DFT results

monoclinic HfZrSe2Te2 (Pm, No. 6), two-dimensional (2D) nanosheet, 2 layers thick
functional: rVV10
computed band gap: 0.00 eV

tetragonal Y5SnSe4(100) surface (I4/m, No. 87), 4.6 Å slab
functional: HISS
computed band gap: 0.00 eV